DFT results

Within HSE06, Ca2MgPuO6 [P2_1/c] is found to have a computed smallest direct band-gap energy Eg,dir of 2.52 eV.